Computed values

crystal  symmetry  system  functional  remark  ΔE_sub [eV]
La2YNi  P4mm  Pt substituting for Ni, 1 in 8  GGA-PBEsol  -  -1.64
SrPt3P  C2/m, No. 12  Ba_Sr defect, 1/6 substitution  GGA-PBEsol  -  0.35
In8As5Sb3  Pm, No. 6  Cd_In defect (site 8 of 8), 1/16 substitution  LDA  doubtful: it includes the strain energy of another functional's geometry  0.59
IrCo7  Fm-3m, No. 225  Ni_Co defect (next to 12 Co), 1/28 substitution  TM  doubtful: it includes the strain energy of another functional's geometry  -0.03
CuInCrS4  Imma, No. 74  Fe_Cu defect, 1/4 substitution  GGA-PBEsol  -  -0.12
Ti2Ir2Au  P4/mbm  Pd substituting for Ir, 1 in 12  PET-OMat-S (machine-learned potential)  -  0.25
Zr5Ga3  P63/mcm, No. 193  substitutional vanadium impurity at the Zr site (8-fold site), 1/20 substitution  r²SCAN+SOC  doubtful: it includes the strain energy of another functional's geometry  0.57
Ba2Pd3Ga4Sn  C222, No. 21  Zn_Ga defect (site 1 of 3), 1/12 substitution  r²SCAN  -  0.29
ZrTiGe2O8  P2, No. 3  Si_Ge defect (site 1 of 2), 1/4 substitution  LDA  doubtful: it includes the strain energy of another functional's geometry  -3.07
NiAs-type titanium(II) selenide  -  Re_Ti defect, 1/18 substitution  r²SCAN+SOC  doubtful: it includes the strain energy of another functional's geometry  3.78
Sn5Te7  P-3m1, No. 164  P_Te defect (site 1 of 4), 1/21 substitution  r²SCAN+rVV10  -  0.82
AgCuInGaSe4  I-4  Hg substituting for In, 1 in 4  GGA-PBEsol  -  1.09
YRhAuAg  Pmmm, No. 47  Hg_Au defect, 1/8 substitution  PET-MAD-S 1.6 (machine-learned potential)  -  0.65
MgMoF5  C2/c  Ca substituting for Mg, 1 in 4  GGA-PBEsol  not the ground state  -1.41
theta-tantalum(III) nitride  P-6m2, No. 187  Ti_Ta defect, 1/18 substitution  r²SCAN  -  -0.57
KCdCO3F  P-6c2  Cl substituting for O, 1 in 18  r²SCAN+rVV10  -  4.46
Cs2AuBi  Cmcm  P substituting for Bi, 1 in 8  PET-OMat-S (machine-learned potential)  -  -0.05
In3Ga2P2Sb3  C2  Zn substituting for Ga, 1 in 6  r²SCAN+rVV10  -  0.69
Pb4S2SeTe  Pmm2, No. 25  Bi_Te defect, 1/4 substitution  r²SCAN+rVV10+SOC  doubtful: it includes the strain energy of another functional's geometry  1.19
YScInAl  P4mm, No. 99  Cd_In defect, 1/8 substitution  optPBE-vdW  doubtful: it includes the strain energy of another functional's geometry  0.06
CaCu2Zn9  P6/mmm, No. 191  Al_Zn defect (8-fold site), 1/27 substitution  WC  doubtful: it includes the strain energy of another functional's geometry  -0.34
In3Se4  R-3m  Ir substituting for In (6-fold site), 1 in 12  optB86b-vdW  doubtful: it includes the strain energy of another functional's geometry  1.09
TiMo7  P4/mmm, No. 123  substitutional vanadium impurity at the Mo site (site 2 of 4), 1/28 substitution  r²SCAN  -  -0.12
Nb3In  Pm-3n  Cu substituting for Nb, 1 in 24  HSE  -  0.03